When wolframite-type gallium tantalate (-0.5% uniaxial strain along [100]) is calculated with HSE06+BSE (remark: doubtful: the k-points may have missed a band edge, or a crossing of bands), the binding energy of the lowest direct exciton is 0.528 eV. When Sc4PSe3 (Pm-3m) (+2% biaxial strain in the (111) plane) is calculated with DFT (LDA), the volume is 19.1 Å³/atom. When AlGaO2 (Cc) is calculated with DFT-HSE06 (remark: doubtful: it includes the strain energy of another functional's geometry), the energy of mixing from GaO and AlO in the Imm2 structure is -49.55 meV/atom. We ran HSE06+D3(BJ) on Hf2ZrS2Se4 (C2/m) (-1% biaxial strain in the (001) plane) and found that its theoretical band gap is 0.82 eV. When Cs2SrF4 (I4/mmm) (-1% biaxial strain in the (001) plane) is calculated with HISS+SOC, the theoretical band gap is 8.67 eV. When AuB (P4/nmm) is calculated with DFT-PBEsol, the resistivity times mean free path, ρλ (in the basal plane) is 15.45 10⁻¹⁶ Ω m² and the resistivity times mean free path, ρλ (along c) is 7.573 10⁻¹⁶ Ω m². We ran DFT-r2SCAN on Pd3Zn (Pm-3m) and found that its density is 11.01 g/cm³, its mean distance to the nearest neighbour is 2.738 Å, its lattice constant a is 3.872 Å and its mean distance from the Zn site to its 12 nearest neighbours is 2.738 Å. When Mg6ZnS2Se5 (R3m) is calculated with DFT-PBEsol, the bulk modulus is 52 GPa. We ran DFT-PBEsol on Pb3Sn2Se2Te3 (R3m) and found that its shear modulus (Hill average) is 29.29 GPa, its Young's modulus (Hill average) is 73.23 GPa, its elastic constant C11 is 86.42 GPa, its elastic constant C12 is 22.88 GPa, its elastic constant C13 is 37.74 GPa and its elastic constant C33 is 70.25 GPa. When NiPtAg2O4 (P2/m) (-3% uniaxial strain along [010]) is calculated with DSH, the theoretical smallest direct gap is 2.604 eV. When Ta2GeSi3 (P4mm) is calculated with DFT-HSE06, the elastic Debye temperature is 554.1 K. We ran DFT-r2SCAN on Zn3SSeTe (Cm) (remark: without LO-TO splitting) and found that its highest zone-center phonon frequency is 300 cm-1. When Ti4In2CO (P-3m1) is calculated with HISS, the density of states within about 0.2 eV of the Fermi level is 0.305 states/eV per atom. When infinite-layer SrCuO2 (P4/mmm) (+1.5% uniaxial strain along [100]) is calculated with mBEEF, the density of states within about 0.2 eV of the Fermi level is 0.181 states/eV per atom, the mean Fermi velocity is 6.745 10⁵ m/s, the energy relative to the unstrained cell is 1.411 meV/atom and the uniaxial stress, positive in tension is 2.852 GPa. We ran r²SCAN+rVV10 on Fe2Pd2Al (R-3m) and found that its volume is 13.5 Å³/atom. When Ba2CaMg6Sb6 (P-31m) is calculated with DFT-PBEsol, the bulk modulus is 40 GPa.